According to rev-vdW-DF2//r²SCAN+rVV10, the ligand transfer F* + Hhfac → hfac* + HF, which hands hfac to the added Ga atom (originally bonded to 6 F) on GaF3(01-12) with a single GaF3 unit added (periodic surface cell, 2.01 nm² in area) (remark: not checked against measurements; a surface atom is also pulled from its site) has a reaction energy from the strongest-bound state located to the separated products of 1.23 eV. According to r²SCAN+rVV10//rev-vdW-DF2, the reaction Al(CH3)* → Al* + CH3* on Al-terminated Al3Ti(110) precovered with 10.7 C per nm² (slab area 1.4 × 10⁻¹⁴ cm² per cell) (remark: this method puts whole depositions too far uphill; the surface itself rearranges; the layer rearranges into a lower form than its reference; the layer has a lower arrangement that the search missed; may include a further rebuilding of the surface) has a ΔE_r (each adsorbed species calculated separately) of -0.21 eV. At the optB88-vdW//rev-vdW-DF2 level, the reaction Hf(N(CH3)2)4(NH2)* → Hf(HN(CH3)2)(N(CH3)2)3(NH)* on Hf/N-terminated HfN(100) (remark: this method puts whole depositions too far uphill) shows a ΔE_r (each adsorbed species calculated separately) of 0.10 eV. At the RPBE//rev-vdW-DF2 level, the CH2OH* → HCHO* + H* step on a θ-CuAl2(101) slab with mixed Al/Cu termination (remark: not checked against measurements) shows a ΔE_r (each adsorbed species calculated separately) of -0.43 eV. At the optB88-vdW//rev-vdW-DF2 level, the surface reaction CH3CH2I_ads → C2H5_ads + I_ads on Rh(111) with 9.9 × 10¹⁴ cm⁻² of preadsorbed CO (slab area 1.01 × 10⁻¹⁴ cm² per cell) (remark: not checked against measurements) shows a ΔE_r (each adsorbed species calculated separately) of -0.10 eV. According to optB88-vdW//rev-vdW-DF2, the reaction SiCH3* + H* → CH4* + Si* on Si-terminated tetragonal MoSi2(112) precovered with 14.5 O per nm² (slab area 1.24 × 10⁻¹⁴ cm² per cell) (remark: not checked against measurements; the surface itself rearranges; the layer rearranges into a higher form than its reference, and a lower one may exist; the layer has a lower arrangement that the search missed; may include a further rebuilding of the surface) has a ΔE_r (each adsorbed species calculated separately) of 0.21 eV. At the r²SCAN+rVV10//rev-vdW-DF2 level, the splitting of surface-bound CH3C into surface-bound CH2C and one hydrogen adatom on the nickel/silicon-terminated (010) face of NiSi (b the shortest axis, c the longest) (remark: not checked against measurements) shows a ΔE_r (each adsorbed species calculated separately) of -0.32 eV. At the RPBE//rev-vdW-DF2 level, the reaction CH3C(O)2CHC(CH3)O* → acac* + O* on Ir(100) (acac: acetylacetonate) (remark: not checked against measurements) shows a ΔE_r (each adsorbed species calculated separately) of -0.52 eV. According to rev-vdW-DF2//r²SCAN+rVV10, the etch step (*Si)2(*SiI)SiI + F2(g) → (*Si)2SiIF + *SiIF (F2 breaking the Si-Si dimer bond) on I-terminated Si(100)-(2×1) (one I per dimer atom) (simulation box with 1.18 nm² in-plane area) (remark: not checked against measurements; includes the strain of a crowded layer) has a ΔE_rxn (separated reactants → product, best site found) of -6.61 eV. At the PBE0-D3(BJ) on r²SCAN+rVV10 geometries level, the reaction Ge-Se + HF → Ge-F + H-Se of one molecule with one Ge-Se bond in GeSe2 glass (local geometry of one site selected for a low transition state: Ge–Se 2.44 Å, Ge–Se–Ge 94°, 2 Se nearest neighbours at the attacked Ge, 2 Ge at the leaving Se) (remark: the same calculation in r2SCAN+rVV10 missed its lab check on reaction energies; a learned potential made the glass; the attacked bond doesn't fully break) shows a reaction energy ΔE referenced to the isolated molecule and the bare glass, negative if favorable of 0.23 eV. At the RPBE//r²SCAN+rVV10 level, the reaction Ta(NMe2)5 → Ta(NMe2)4* + NMe2* (dissociative adsorption) on SiO2(0001) (α-quartz, bare, siloxane termination) (simulation box cross-sectional area: 1.44 nm2) (remark: not checked against measurements; another bond may react more easily; may be largely strain) shows an energy of reaction from isolated reactants to product of 4.89 eV. According to optB88-vdW//rev-vdW-DF2, Ru(CH3CH(CH2)CH3)Cl(CO)3(ad) + H(ad) → RuCl(CO)3(ad) + CH3CH(CH3)CH3(ad) (RuAl(110) slab, Al/Ru termination) (remark: this method puts whole depositions too far uphill; a ligand is bound by another atom than usual) has a ΔE_r (each adsorbed species calculated separately) of -0.24 eV. At the RPBE//r²SCAN+rVV10 level, the reaction AlMe3 → AlMe2* + Me* (dissociative adsorption) on clean (001) facet of monoclinic WO3 (slab model with a 1.08 nm² lateral cell) (remark: not checked against measurements) shows an energy of the product relative to the separated reactants of 1.28 eV. At the r²SCAN+rVV10//rev-vdW-DF2 level, cleavage of adsorbed cyclo[CH(SiI3)CHCHCHCH] into adsorbed cyclopentadienyl and adsorbed SiI3 on the mixed Co/Si-terminated CoSi2(110) surface (remark: not checked against measurements) shows a ΔE_r (each adsorbed species calculated separately) of -1.12 eV. According to rev-vdW-DF2//r²SCAN+rVV10, the etch step Cl2(g) → Cl (on 1 O and 1 Ti) + Cl (on 1 Ti), with the surface's Ti-O parted (Cl2 breaking its Cl-Cl bond) on bare anatase TiO2 (001) slab (periodic surface cell, 1.28 nm² in area) (remark: not checked against measurements; the surface is metastable, as it has a lower form) has an E(product) − E(separated reactants) of -0.97 eV. At the r²SCAN+rVV10//rev-vdW-DF2 level, the decomposition of surface-bound CH3CH(CH3)OH to surface-bound CH3CH(CH3)O and hydrogen adatom on Pt(111) (remark: not checked against measurements) shows a ΔE_r (each adsorbed species calculated separately) of 0.13 eV. According to HSE06-D3(BJ)//r²SCAN+rVV10, the reaction F* + H* → HF(g) (recombinative desorption) at an adatom and the nearest rest atom (Ge-F and Ge-H) on otherwise clean Ge(111)-2×2 with adatoms (1.66 nm² cell) (remark: not checked against measurements) has a reaction energy to the separated products of 1.12 eV, an energy change of reaction up to the adsorbed products of 0.80 eV and a ΔE_des of the gaseous product of 0.32 eV. According to r²SCAN+rVV10//rev-vdW-DF2, the reaction cyclo[C(CHCH)CHCHCHCH]* → cyclo[C(CHC)CHCHCHCH]* + H* on Al-terminated Ni2Al3(10-11) (remark: not checked against measurements) has a ΔE_r (each adsorbed species calculated separately) of -0.25 eV. According to optB88-vdW//rev-vdW-DF2, the reaction SiH3CH3* → CH3* + SiH3* on Si-terminated PtSi(011) (axes b < a < c) precovered with 4.4 PF3 per nm² (1.58 nm² cell) (remark: not checked against measurements; the layer rearranges into a lower form than its reference; an adsorbed state may be short-lived; the search may have missed a lower arrangement of the layer) has a ΔE_r (each adsorbed species calculated separately) of -1.04 eV. According to rev-vdW-DF2 on r²SCAN+rVV10 geometries, the reaction Zr-O + HBr → Zr-Br + H-O of one molecule with one Zr-O bond in Zr2Al2O7 glass (at one typical 2.19 Å bond of the attacked ZrO7 unit, leaving-group O attached to 1 Al and 3 Zr, its other bonds at 101°, 105° and 114° to this one) (remark: the same calculation in r2SCAN+rVV10 missed its lab check on reaction energies; a learned potential made the glass; other bonds change too; the search is unsure in glasses with a metal; the attacked bond doesn't fully break) has a reaction energy ΔE referenced to the isolated molecule and the bare glass, negative if favorable of 3.65 eV. At the rev-vdW-DF2 level, RhF3* dissociation to RhF2* and F* on the Al/Rh-terminated RhAl(110) surface at a preadsorbed Cl coverage of 3.0 nm⁻² (slab area 1.01 × 10⁻¹⁴ cm² per cell) (remark: this method puts whole depositions too far uphill) shows a ΔE_r (each adsorbed species calculated separately) of -0.33 eV. At the HSE06-D3(BJ)//r²SCAN+rVV10 level, the reaction C(CH3)3* → H* + CH2C(CH3)2(g) (β-hydride elimination; the group's β H atom goes to a surface Sb atom that is bonded to its site) at two bonded surface atoms (Al-C(CH3)3 and bare Sb) on otherwise clean AlSb(110) surface (slab model with a 1.61 nm² lateral cell) (remark: not checked against measurements) shows a reaction energy to the separated products of 1.80 eV, an energy change of reaction up to the adsorbed products of 1.34 eV and a ΔE_des of the gaseous product of 0.46 eV. According to rev-vdW-DF2 on r²SCAN+rVV10 geometries, the reaction Al-O + NH3 → Al-NH2 + H-O of one molecule with one Al-O bond in amorphous Al3O3N (lowest found in a search over such bonds) (remark: the same calculation in r2SCAN+rVV10 missed its lab check on reaction energies; a learned potential made the glass; the search is unsure in glasses with a metal; the attacked bond doesn't fully break) has a reaction energy ΔE referenced to the isolated molecule and the bare glass, negative if favorable of 0.40 eV. According to optB88-vdW//rev-vdW-DF2, the Si2H6* + F* → SiH3SiH2* + HF* step on the Si-terminated ZrSi2 (021) surface (cell axes ordered c < a < b) (remark: not checked against measurements; a pose with a barely broken bond is lower) has a ΔE_r (each adsorbed species calculated separately) of 0.33 eV. At the rev-vdW-DF2 level, the reaction AlH(iPr-amd)* → AlH* + iPr-amd* on Al/Cu-terminated η2-CuAl(001) (axes b < c < a) (iPr-amd: N,N'-diisopropylacetamidinate) (remark: this method puts whole depositions too far uphill) shows a ΔE_r (each adsorbed species calculated separately) of 0.08 eV. According to HSE06-D3(BJ)//r²SCAN+rVV10, the etch step (*N)2SiF2 + HCl(g) → (*N)SiClF2 + *NH (HCl breaking the Si-N back bond; once the site has reacted with 1 HF; the site also has a dative bond to *NH2) on β-Si3N4(0001) surface with 6.0 NH2 and 6.0 NH groups per nm² (periodic surface cell, 1.50 nm² in area) (remark: not checked against measurements) has an E(product) − E(separated reactants) of 0.19 eV. According to rev-vdW-DF2, the Si3H8 + I → SiH3SiH2SiH2 + HI reaction with all species adsorbed on Si/Ti-terminated Ti5Si3(0001) (remark: not checked against measurements; the program warned about an electronic state; an adsorbate has partly split) has a ΔE_r (each adsorbed species calculated separately) of 1.47 eV. According to r²SCAN+rVV10, the etch step (*N)(*O)2Si(NH2) + HCl(g) → (*O)2SiCl(NH2) + *NH (HCl breaking the Si-N back bond) on amorphous Si2N2O surface with 1.7 NH2/nm², 3.4 OH/nm² and 3.4 NH/nm² (at the Si atom initially bonded to two O (1.63, 1.64 Å) and two N (1.71, 1.72 Å), 1.72 Å bond cleaved, 1.18 nm² surface cell) (remark: not checked against measurements; one patch of a glass that a learned potential made; one site of one small amorphous model; the surface is metastable, as it has a lower form) has a ΔE_rxn (separated reactants → product, best site found) of -0.08 eV. At the RPBE//r²SCAN+rVV10 level, the reaction O-H* + InMe2(dmp) → O-InMe(dmp)* + CH4 (first ligand exchange; dmp = 3-dimethylaminopropyl) on hydroxylated bixbyite In2O3(111) surface with a bridging OH density of 3.4 nm⁻² (slab model with a 1.78 nm² lateral cell) (remark: not checked against measurements) shows a ΔE_rxn from the separated reactants to the separated products of -0.54 eV, a reaction energy for the lowest-energy site found, between separated reactants and separated products of -0.32 eV, an E(adsorbed products) − E(separated reactants), before desorption of -0.40 eV and a ΔE_des of the gaseous product of -0.14 eV. According to r²SCAN on r²SCAN+rVV10 geometries, the reaction Si-O + HCl → Si-Cl + H-O of one molecule with one Si-O bond in a-SiOₓ (x = 1.5, Si44O66 model) (one bond chosen as representative, 1.63 Å long, coordination 4 O at the attacked Si and 2 Si at the leaving O, angle at that O 156°) (remark: the same calculation in r2SCAN+rVV10 missed its lab check on reaction energies; the glass is a bond-switching model) has a reaction energy ΔE referenced to the isolated molecule and the bare glass, negative if favorable of 1.15 eV. According to rev-vdW-DF2//r²SCAN+rVV10, the reaction CH3* + H* → CH4(g) (recombinative desorption) at two top atoms that face each other across a trough (Ga-CH3 and As-H) on otherwise clean GaAs(110) surface (slab model with a 1.35 nm² lateral cell) (remark: not checked against measurements) has a reaction energy to the separated products of -0.67 eV, an energy change of reaction up to the adsorbed products of -0.81 eV and a ΔE_des of the gaseous product of 0.14 eV. At the optB88-vdW//rev-vdW-DF2 level, Al–CH3CH(CH2)CH3 bond scission in Al(CH3CH(CH2)CH3)2* giving Al(CH3CH(CH2)CH3)* + CH3CH(CH2)CH3* on Al-terminated NiAl(100) (remark: this method puts whole depositions too far uphill) shows a ΔE_r (each adsorbed species calculated separately) of -0.87 eV.